Calculated properties

Q: What does LDA give for monoclinic Se6TiV2 (space group #12)?
A: The density of states within about 0.2 eV of the Fermi energy is 0.449 states/eV per atom, the degree of spin polarisation around E_F is 29.42 % and the maximum spin magnetic moment on a single atom is 1.176 μB.

Q: What does WC give for a tetragonal Ge2HfNi2(100) slab (space group #129) (5.6 Å thick film)?
A: The density of states within about 0.2 eV of the Fermi energy is 0.739 states/eV per atom.